Calculated properties

We ran r2SCAN + spin-orbit coupling on holes in Cs2TiF6 (space group Fm-3m, #225) (remark: The holes are so heavy that they may hop rather than move in bands, which the calculation assumes) and found that its Seebeck coefficient at 900 K and a carrier concentration of 1e+18 cm⁻³ is 962 μV/K, its Seebeck coefficient at 900 K and a carrier concentration of 1e+19 cm⁻³ is 763 μV/K, its Seebeck coefficient at 900 K and a carrier concentration of 1e+20 cm⁻³ is 565 μV/K and its Seebeck coefficient at 900 K and a carrier concentration of 1e+21 cm⁻³ is 367 μV/K. When electrons in Ba2Zn3As2O2 (space group I4/mmm) is calculated with HSE06 + spin-orbit coupling, the Seebeck coefficient at 900 K and a carrier concentration of 1e+18 cm⁻³ is -510 μV/K, the Seebeck coefficient at 900 K and a carrier concentration of 1e+19 cm⁻³ is -323 μV/K and the Seebeck coefficient at 900 K and a carrier concentration of 1e+20 cm⁻³ is -144 μV/K. We ran HSE06 + spin-orbit coupling on holes in SiSe (space group Cmc2_1, #36) and found that its Seebeck coefficient at 900 K and a carrier concentration of 1e+18 cm⁻³ is 569 μV/K, its Seebeck coefficient at 900 K and a carrier concentration of 1e+19 cm⁻³ is 442 μV/K, its Seebeck coefficient at 900 K and a carrier concentration of 1e+20 cm⁻³ is 248 μV/K and its Seebeck coefficient at 900 K and a carrier concentration of 1e+21 cm⁻³ is 82 μV/K. We ran r2SCAN + spin-orbit coupling on electron transport in TlHPO3 (space group P2_1/c, #14) and found that its Seebeck coefficient at 900 K and a carrier concentration of 1e+18 cm⁻³ is -720 μV/K, its Seebeck coefficient at 900 K and a carrier concentration of 1e+19 cm⁻³ is -522 μV/K, its Seebeck coefficient at 900 K and a carrier concentration of 1e+20 cm⁻³ is -325 μV/K and its Seebeck coefficient at 900 K and a carrier concentration of 1e+21 cm⁻³ is -140 μV/K. When electron transport in ZnPtF6 (space group R-3, #148) is calculated with HSE06 + spin-orbit coupling, the Seebeck coefficient at 900 K and a carrier concentration of 1e+18 cm⁻³ is -819 μV/K, the Seebeck coefficient at 900 K and a carrier concentration of 1e+19 cm⁻³ is -620 μV/K, the Seebeck coefficient at 900 K and a carrier concentration of 1e+20 cm⁻³ is -422 μV/K and the Seebeck coefficient at 900 K and a carrier concentration of 1e+21 cm⁻³ is -226 μV/K. We ran HSE06 + spin-orbit coupling on electron transport in chalcopyrite LiInTe2 and found that its Seebeck coefficient at 900 K and a carrier concentration of 1e+18 cm⁻³ is -612 μV/K, its Seebeck coefficient at 900 K and a carrier concentration of 1e+19 cm⁻³ is -418 μV/K, its Seebeck coefficient at 900 K and a carrier concentration of 1e+20 cm⁻³ is -253 μV/K and its Seebeck coefficient at 900 K and a carrier concentration of 1e+21 cm⁻³ is -131 μV/K. When electrons in C8H8CaO8 (space group P-1) is calculated with r2SCAN + spin-orbit coupling, the Seebeck coefficient at 900 K and a carrier concentration of 1e+18 cm⁻³ is -719 μV/K, the Seebeck coefficient at 900 K and a carrier concentration of 1e+19 cm⁻³ is -521 μV/K, the Seebeck coefficient at 900 K and a carrier concentration of 1e+20 cm⁻³ is -324 μV/K and the Seebeck coefficient at 900 K and a carrier concentration of 1e+21 cm⁻³ is -137 μV/K. We ran HSE06 + spin-orbit coupling on holes in CsLiMoO4 (space group F-43m) and found that its Seebeck coefficient at 900 K and a carrier concentration of 1e+18 cm⁻³ is 882 μV/K, its Seebeck coefficient at 900 K and a carrier concentration of 1e+19 cm⁻³ is 684 μV/K, its Seebeck coefficient at 900 K and a carrier concentration of 1e+20 cm⁻³ is 486 μV/K and its Seebeck coefficient at 900 K and a carrier concentration of 1e+21 cm⁻³ is 286 μV/K. When electrons in Ag3ZrF7 (space group Cm) is calculated with HSE06 + spin-orbit coupling, the Seebeck coefficient at 900 K and a carrier concentration of 1e+18 cm⁻³ is -591 μV/K, the Seebeck coefficient at 900 K and a carrier concentration of 1e+19 cm⁻³ is -394 μV/K, the Seebeck coefficient at 900 K and a carrier concentration of 1e+20 cm⁻³ is -204 μV/K and the Seebeck coefficient at 900 K and a carrier concentration of 1e+21 cm⁻³ is -64 μV/K. When electron transport in InGa3N4 (space group P-43m, #215) is calculated with r2SCAN + spin-orbit coupling, the Seebeck coefficient at 900 K and a carrier concentration of 1e+18 cm⁻³ is -386 μV/K, the Seebeck coefficient at 900 K and a carrier concentration of 1e+19 cm⁻³ is -200 μV/K and the Seebeck coefficient at 900 K and a carrier concentration of 1e+20 cm⁻³ is -71 μV/K. We ran r2SCAN + spin-orbit coupling on holes in Zn2SnGeAs4 (space group I-4, #82) (remark: The undoped crystal's own electrons and holes change the coefficient by 10 μV/K or more up to 10¹⁸ per cm³ at 600 K and up to 10¹⁹ at 900 K, and the second set's often at heavier doping and lower temperature too. Those values, of which some even have their sign reversed, hang on the gap, and on giving electrons and holes the same relaxation time. r2SCAN usually makes a gap too narrow. HSE06 gives these bands a gap of 0.82 eV) and found that its Seebeck coefficient at 900 K and a carrier concentration of 1e+18 cm⁻³ is -55 μV/K, its Seebeck coefficient at 900 K and a carrier concentration of 1e+19 cm⁻³ is 375 μV/K, its Seebeck coefficient at 900 K and a carrier concentration of 1e+20 cm⁻³ is 246 μV/K and its Seebeck coefficient at 900 K and a carrier concentration of 1e+21 cm⁻³ is 106 μV/K. When electrons in Li4TiO4 (space group Cmcm) is calculated with HSE06 + spin-orbit coupling (remark: The electrons are so heavy that they may hop rather than move in bands, which the calculation assumes), the Seebeck coefficient at 900 K and a carrier concentration of 1e+18 cm⁻³ is -824 μV/K, the Seebeck coefficient at 900 K and a carrier concentration of 1e+19 cm⁻³ is -626 μV/K, the Seebeck coefficient at 900 K and a carrier concentration of 1e+20 cm⁻³ is -427 μV/K and the Seebeck coefficient at 900 K and a carrier concentration of 1e+21 cm⁻³ is -228 μV/K. We ran HSE06 + spin-orbit coupling on electrons in CaIrIn4 (space group Pmma) and found that its Seebeck coefficient at 900 K and a carrier concentration of 1e+18 cm⁻³ is 3 μV/K, its Seebeck coefficient at 900 K and a carrier concentration of 1e+19 cm⁻³ is 3 μV/K, its Seebeck coefficient at 900 K and a carrier concentration of 1e+20 cm⁻³ is 3 μV/K and its Seebeck coefficient at 900 K and a carrier concentration of 1e+21 cm⁻³ is 7 μV/K. When electrons in Cu3PSe4 (space group Pmn21) is calculated with r2SCAN + spin-orbit coupling (remark: The undoped crystal's own electrons and holes change the coefficient by 10 μV/K or more up to 10¹⁸ per cm³ at 600 K and up to 10¹⁹ at 900 K, and the second set's often at heavier doping and lower temperature too. Those values hang on the gap, and on giving electrons and holes the same relaxation time. r2SCAN usually makes a gap too narrow. HSE06 gives these bands a gap of 1.02 eV), the Seebeck coefficient at 900 K and a carrier concentration of 1e+18 cm⁻³ is -121 μV/K, the Seebeck coefficient at 900 K and a carrier concentration of 1e+19 cm⁻³ is -218 μV/K, the Seebeck coefficient at 900 K and a carrier concentration of 1e+20 cm⁻³ is -249 μV/K and the Seebeck coefficient at 900 K and a carrier concentration of 1e+21 cm⁻³ is -117 μV/K. We ran HSE06 + spin-orbit coupling on electron transport in Ba(BrO3)2 (space group C2/c, #15) and found that its Seebeck coefficient at 900 K and a carrier concentration of 1e+18 cm⁻³ is -748 μV/K, its Seebeck coefficient at 900 K and a carrier concentration of 1e+19 cm⁻³ is -549 μV/K, its Seebeck coefficient at 900 K and a carrier concentration of 1e+20 cm⁻³ is -351 μV/K and its Seebeck coefficient at 900 K and a carrier concentration of 1e+21 cm⁻³ is -153 μV/K. We ran r2SCAN + spin-orbit coupling on holes in Ba2SrAl2As4 (space group C2/m, #12) (remark: The undoped crystal's own electrons and holes change the coefficient by 10 μV/K or more up to 10¹⁸ per cm³ at 600 K and up to 10¹⁹ at 900 K, and the second set's often at heavier doping and lower temperature too. Those values, of which some even have their sign reversed, hang on the gap, and on giving electrons and holes the same relaxation time. r2SCAN usually makes a gap too narrow. HSE06 gives these bands a gap of 0.76 eV) and found that its Seebeck coefficient at 900 K and a carrier concentration of 1e+18 cm⁻³ is -96 μV/K, its Seebeck coefficient at 900 K and a carrier concentration of 1e+19 cm⁻³ is 267 μV/K, its Seebeck coefficient at 900 K and a carrier concentration of 1e+20 cm⁻³ is 278 μV/K and its Seebeck coefficient at 900 K and a carrier concentration of 1e+21 cm⁻³ is 106 μV/K. When electron transport in Sr2YAlS5 (space group Cmc2_1, #36) is calculated with HSE06 + spin-orbit coupling, the Seebeck coefficient at 900 K and a carrier concentration of 1e+18 cm⁻³ is -573 μV/K, the Seebeck coefficient at 900 K and a carrier concentration of 1e+19 cm⁻³ is -376 μV/K, the Seebeck coefficient at 900 K and a carrier concentration of 1e+20 cm⁻³ is -189 μV/K and the Seebeck coefficient at 900 K and a carrier concentration of 1e+21 cm⁻³ is -52 μV/K. We ran r2SCAN + spin-orbit coupling on holes in Sr3In4Pb (space group Cmcm, #63) (remark: The undoped crystal's own electrons and holes change the coefficient by 10 μV/K or more up to 10²⁰ per cm³ at 300 K, up to 10²¹ at 600 K and up to 10²¹ at 900 K, and the second set's often at heavier doping and lower temperature too. Those values hang on the overlap, and on giving electrons and holes the same relaxation time. r2SCAN can close a real gap. HSE06 gives these bands no gap) and found that its Seebeck coefficient at 900 K and a carrier concentration of 1e+18 cm⁻³ is 5 μV/K, its Seebeck coefficient at 900 K and a carrier concentration of 1e+19 cm⁻³ is 5 μV/K, its Seebeck coefficient at 900 K and a carrier concentration of 1e+20 cm⁻³ is 8 μV/K and its Seebeck coefficient at 900 K and a carrier concentration of 1e+21 cm⁻³ is 23 μV/K. We ran r2SCAN + spin-orbit coupling on electron transport in Li8Pb3 (space group R-3m, #166) (remark: The undoped crystal's own electrons and holes change the coefficient by 10 μV/K or more up to 10²¹ per cm³ at 300 K, up to 10²¹ at 600 K and up to 10²¹ at 900 K, and the second set's often at heavier doping and lower temperature too. Those values, of which some even have their sign reversed, hang on the overlap, and on giving electrons and holes the same relaxation time. r2SCAN can close a real gap. HSE06 gives these bands no gap) and found that its Seebeck coefficient at 900 K and a carrier concentration of 1e+18 cm⁻³ is 6 μV/K, its Seebeck coefficient at 900 K and a carrier concentration of 1e+19 cm⁻³ is 6 μV/K, its Seebeck coefficient at 900 K and a carrier concentration of 1e+20 cm⁻³ is 6 μV/K and its Seebeck coefficient at 900 K and a carrier concentration of 1e+21 cm⁻³ is 8 μV/K. When holes in Sr3Zr2O7 (space group I4/mmm, #139) is calculated with r2SCAN + spin-orbit coupling, the Seebeck coefficient at 900 K and a carrier concentration of 1e+18 cm⁻³ is 817 μV/K, the Seebeck coefficient at 900 K and a carrier concentration of 1e+19 cm⁻³ is 619 μV/K, the Seebeck coefficient at 900 K and a carrier concentration of 1e+20 cm⁻³ is 422 μV/K and the Seebeck coefficient at 900 K and a carrier concentration of 1e+21 cm⁻³ is 234 μV/K. When holes in RbSH (space group P2_1/m, #11) is calculated with r2SCAN + spin-orbit coupling, the Seebeck coefficient at 900 K and a carrier concentration of 1e+18 cm⁻³ is 796 μV/K, the Seebeck coefficient at 900 K and a carrier concentration of 1e+19 cm⁻³ is 598 μV/K, the Seebeck coefficient at 900 K and a carrier concentration of 1e+20 cm⁻³ is 402 μV/K and the Seebeck coefficient at 900 K and a carrier concentration of 1e+21 cm⁻³ is 217 μV/K. When holes in 2H-WS2 is calculated with r2SCAN + spin-orbit coupling (remark: The undoped crystal's own electrons and holes change the coefficient by 10 μV/K or more up to 10¹⁸ per cm³ at 900 K, and the second set's often at heavier doping and lower temperature too. Those values hang on the gap, and on giving electrons and holes the same relaxation time. r2SCAN usually makes a gap too narrow. HSE06 gives these bands a gap of 1.60 eV), the Seebeck coefficient at 900 K and a carrier concentration of 1e+18 cm⁻³ is 571 μV/K, the Seebeck coefficient at 900 K and a carrier concentration of 1e+19 cm⁻³ is 395 μV/K, the Seebeck coefficient at 900 K and a carrier concentration of 1e+20 cm⁻³ is 208 μV/K and the Seebeck coefficient at 900 K and a carrier concentration of 1e+21 cm⁻³ is 84 μV/K. We ran HSE06 + spin-orbit coupling on electrons in SrPdSi (space group P213) and found that its Seebeck coefficient at 900 K and a carrier concentration of 1e+18 cm⁻³ is 25 μV/K, its Seebeck coefficient at 900 K and a carrier concentration of 1e+19 cm⁻³ is 25 μV/K, its Seebeck coefficient at 900 K and a carrier concentration of 1e+20 cm⁻³ is 25 μV/K and its Seebeck coefficient at 900 K and a carrier concentration of 1e+21 cm⁻³ is 23 μV/K. When holes in 2H-CuInO2 is calculated with r2SCAN + spin-orbit coupling (remark: The undoped crystal's own electrons and holes change the coefficient by 10 μV/K or more up to 10¹⁹ per cm³ at 600 K and up to 10²⁰ at 900 K, and the second set's often at heavier doping and lower temperature too. Those values, of which some even have their sign reversed, hang on the gap, and on giving electrons and holes the same relaxation time. r2SCAN usually makes a gap too narrow. HSE06 gives these bands a gap of 1.68 eV), the Seebeck coefficient at 900 K and a carrier concentration of 1e+18 cm⁻³ is -201 μV/K, the Seebeck coefficient at 900 K and a carrier concentration of 1e+19 cm⁻³ is 75 μV/K, the Seebeck coefficient at 900 K and a carrier concentration of 1e+20 cm⁻³ is 460 μV/K and the Seebeck coefficient at 900 K and a carrier concentration of 1e+21 cm⁻³ is 278 μV/K. When holes in Ba3Hf2O5S2 (space group I4/mmm, #139) is calculated with HSE06 + spin-orbit coupling, the Seebeck coefficient at 900 K and a carrier concentration of 1e+18 cm⁻³ is 787 μV/K, the Seebeck coefficient at 900 K and a carrier concentration of 1e+19 cm⁻³ is 588 μV/K, the Seebeck coefficient at 900 K and a carrier concentration of 1e+20 cm⁻³ is 390 μV/K and the Seebeck coefficient at 900 K and a carrier concentration of 1e+21 cm⁻³ is 190 μV/K. When electron transport in YTaO4 (space group P2_1/c, #14) is calculated with r2SCAN + spin-orbit coupling, the Seebeck coefficient at 900 K and a carrier concentration of 1e+18 cm⁻³ is -802 μV/K, the Seebeck coefficient at 900 K and a carrier concentration of 1e+19 cm⁻³ is -604 μV/K, the Seebeck coefficient at 900 K and a carrier concentration of 1e+20 cm⁻³ is -405 μV/K and the Seebeck coefficient at 900 K and a carrier concentration of 1e+21 cm⁻³ is -208 μV/K. We ran HSE06 + spin-orbit coupling on electron transport in Ba3Ag2S4 (space group C2/m, #12) and found that its Seebeck coefficient at 900 K and a carrier concentration of 1e+18 cm⁻³ is -593 μV/K, its Seebeck coefficient at 900 K and a carrier concentration of 1e+19 cm⁻³ is -398 μV/K, its Seebeck coefficient at 900 K and a carrier concentration of 1e+20 cm⁻³ is -221 μV/K and its Seebeck coefficient at 900 K and a carrier concentration of 1e+21 cm⁻³ is -78 μV/K. When holes in CdH10C8O12 (space group P-1, #2) is calculated with r2SCAN + spin-orbit coupling, the Seebeck coefficient at 900 K and a carrier concentration of 1e+18 cm⁻³ is 759 μV/K, the Seebeck coefficient at 900 K and a carrier concentration of 1e+19 cm⁻³ is 560 μV/K, the Seebeck coefficient at 900 K and a carrier concentration of 1e+20 cm⁻³ is 361 μV/K and the Seebeck coefficient at 900 K and a carrier concentration of 1e+21 cm⁻³ is 157 μV/K. When holes in PN2H (space group P212121) is calculated with r2SCAN + spin-orbit coupling, the Seebeck coefficient at 900 K and a carrier concentration of 1e+18 cm⁻³ is 702 μV/K, the Seebeck coefficient at 900 K and a carrier concentration of 1e+19 cm⁻³ is 504 μV/K, the Seebeck coefficient at 900 K and a carrier concentration of 1e+20 cm⁻³ is 309 μV/K and the Seebeck coefficient at 900 K and a carrier concentration of 1e+21 cm⁻³ is 143 μV/K. We ran HSE06 + spin-orbit coupling on electrons in elpasolite Cs2KScCl6 (space group Fm-3m) and found that its Seebeck coefficient at 900 K and a carrier concentration of 1e+18 cm⁻³ is -813 μV/K, its Seebeck coefficient at 900 K and a carrier concentration of 1e+19 cm⁻³ is -614 μV/K, its Seebeck coefficient at 900 K and a carrier concentration of 1e+20 cm⁻³ is -416 μV/K and its Seebeck coefficient at 900 K and a carrier concentration of 1e+21 cm⁻³ is -215 μV/K. We ran r2SCAN + spin-orbit coupling on holes in Cu2HgSnSe4 (space group Pmn2_1, #31) (remark: The undoped crystal's own electrons and holes change the coefficient by 10 μV/K or more up to 10¹⁹ per cm³ at 300 K, up to 10²⁰ at 600 K and up to 10²⁰ at 900 K, and the second set's often at heavier doping and lower temperature too. Those values, of which some even have their sign reversed, hang on the gap, and on giving electrons and holes the same relaxation time. r2SCAN can close a real gap) and found that its Seebeck coefficient at 900 K and a carrier concentration of 1e+18 cm⁻³ is -64 μV/K, its Seebeck coefficient at 900 K and a carrier concentration of 1e+19 cm⁻³ is -48 μV/K, its Seebeck coefficient at 900 K and a carrier concentration of 1e+20 cm⁻³ is 115 μV/K and its Seebeck coefficient at 900 K and a carrier concentration of 1e+21 cm⁻³ is 136 μV/K. When holes in SrO2 (space group I4/mmm, #139) is calculated with HSE06 + spin-orbit coupling, the Seebeck coefficient at 900 K and a carrier concentration of 1e+18 cm⁻³ is 867 μV/K, the Seebeck coefficient at 900 K and a carrier concentration of 1e+19 cm⁻³ is 669 μV/K, the Seebeck coefficient at 900 K and a carrier concentration of 1e+20 cm⁻³ is 471 μV/K and the Seebeck coefficient at 900 K and a carrier concentration of 1e+21 cm⁻³ is 278 μV/K.